First-principles data

Calculations on the second transition state in the aqueous oxidation of the Si-Si bond of Si(SiH3)(CH3)(OH)-SiH3 (a cluster model of silicon with carbon) by HO2⁻ (3 further explicit waters, etchant at 1 mol/L, multistep oxidation; at this point: Si-O forms, Si-Si breaks, O-O breaks and H transfer) with B3LYP-D4/C-PCM yield a Si-Si bond distance (bond to the leaving group) of 2.491 Å and an imaginary frequency (absolute value) of 232 cm⁻¹. Calculations on the reaction of the [Ag(H2O)4]⁺ cation with the C2O4²⁻ dianion in water to produce [Ag(C2O4)(H2O)2]⁻ plus 2 H2O (ligand, in any protonation state: oxalate) with r2SCAN-D4/SMD//B3LYP-D4 with 12 explicit outer waters (remark: the same calculation in ωB97M-V/SMD missed its lab check; the method's mean absolute error on like measurements is 1.9 log units) yield a base-10 logarithm of the binding constant K at 25 °C of -1.2. Calculations on Gd,Si-codoped t-HfO2 (P42/nmc) with 6.25% Gd and 3.12% Si on the cation sublattice and 1.56% of O sites vacant for charge compensation (relaxed lattice parameters and positions (zero stress), one Hf29Gd2SiO63 SQS, no configurational averaging) with r2SCAN+rVV10 (remark: the tetragonal cell is distorted, and is tetragonal only on average) yield an effective coordination of Gd atoms of 7.5, an average length of bonds to Gd of 2.339 Å, an effective coordination of Hf atoms of 6.6, an average length of bonds to Hf of 2.130 Å, an effective coordination of Si atoms of 4.0 and an average length of bonds to Si of 1.645 Å. With HSE06-D3(BJ)//r2SCAN+rVV10 with a ωB97M-V cluster correction, we obtain for the reaction Si-H* + SiH3(NiPr2) → Si-SiH3* + HNiPr2 (ligand exchange on a hydrogen-ended surface) on hydrogen-terminated Si(111) surface with one H atom bonded to each topmost Si (in-plane supercell area of 1.15 nm²) (remark: not checked against measurements) a pre-reaction adsorption energy (negative = energetically favorable) of -0.52 eV, a reaction energy with reactants and products at infinite separation of 0.00 eV, a reaction energy from isolated reactants to adsorbed products (before desorption) of -0.34 eV and a desorption energy E_des of the gaseous product of 0.34 eV. With r2SCAN+rVV10, we obtain for GaN, layered hexagonal, buckling suppressed by constraint, Nd dopant on 8.33% of cation sites (relaxed lattice parameters and positions (zero stress), one Ga44Nd4N48 SQS, no configurational averaging) (remark: not checked against measurements) a ΔE relative to wurtzite of 431.5 meV per formula unit. Calculations on the aqueous cleavage of the Si-O bond of SiF2-O in the ring SiF2O(SiH2O)3 (a cluster model of SiO2) by F⁻ (3 extra explicit H2O, [etchant] = 1 M, associative pathway) with ωB97M-V/C-PCM//B3LYP-D4 (remark: this method missed its lab check) yield a G(TS4) − G(separated reactants) for Si-O cleavage at 25 °C of 13.7 kJ/mol and a G(product complex) − G(separated reactants) at 25 °C of -12.5 kJ/mol. With r2SCAN+SOC + a Boltzmann size-effect model, we obtain for rock-salt lutetium monosulfide (space group Fm-3m) (monocrystalline, zero surface specularity, mean over crystallographic orientations) (remark: not checked against measurements; its bulk resistivity comes from a calculation that missed its lab check; the phonons aren't converged) a resistivity at 295 K for a film thickness of 5 nm of 37.0 μΩ·cm, a resistivity at 295 K for a film thickness of 10 nm of 32.1 μΩ·cm, a resistivity at 295 K for a film thickness of 20 nm of 29.8 μΩ·cm and a resistivity at 295 K for a film thickness of 50 nm of 28.6 μΩ·cm. With PBE0-D3(BJ)//ωB97X-D3(BJ), we obtain for electron-impact polar dissociation of B(SH) gas to SH⁻ + B⁺ (remark: not checked against measurements) a 0 K thermochemical limit for the reaction of 10.57 eV. Calculations on gaseous RhH(CO)4 (name: tetracarbonylhydridorhodium) with B2GP-PLYP-D3(BJ)//ωB97X-D3(BJ) (remark: not checked against measurements) yield an IP_vert of 9.23 eV, an adiabatic ionisation energy of 8.39 eV, an EA_ad (rearranged anion structure) of 0.47 eV and an E(neutral) − E(anion) at the rearranged anion geometry of 1.92 eV. Calculations on interstitial B in NiSi (space group Pnma) with r2SCAN (remark: not checked against measurements) yield a ΔE_f relative to the most stable B site (Ni-rich limit set by E_f = 0 for a native defect) of 1.93 eV, a ΔE_f relative to the most stable B site (Si-rich limit set by E_f = 0 for a native defect) of 1.07 eV and a ΔE_f relative to the most stable B site (midpoint chemical potentials) of 0.87 eV. With RPBE on r2SCAN+rVV10 geometries, we obtain for a single Nb atom on free-standing graphene with a six-atom hole (one ring) (remark: the same calculation in r2SCAN+rVV10 missed its lab check) an adsorption energy at the most stable site, relative to the isolated atom (positive = bound) of 9.38 eV and an energy of the lowest-energy site referenced to the adatom on the pristine sheet of -8.65 eV. Calculations on a Si atom (bonded to 3 O at 1.62 to 1.67 Å and 1 Si at 2.35 Å; 1.4 Å from the defect's centre; 3.1 Å into the amorphous SiO2 from the interface) at an O vacancy (charge 0; 4.0 Å into the amorphous SiO2 from the interface) in a stack of SiO2 with an underlying Si3N4 layer with PBEsol ΔSCF on HSE06 geometries (remark: atoms' shifts narrowly missed their lab check; one small model of the interface; the frozen core made Si's shifts 12% too large in test molecules; includes this model's interface dipole) yield a Si 2p CLS vs. mean BE inside defect-free a-Si3N4 of 0.77 eV, an initial-state part of ΔE_B(Si 2p) w.r.t. the mean E_B of interior sites in amorphous Si3N4 with the defect absent of 0.24 eV and a final-state term in ΔE_B(Si 2p), taking the interior mean of the defect-free amorphous Si3N4 as zero of 0.53 eV.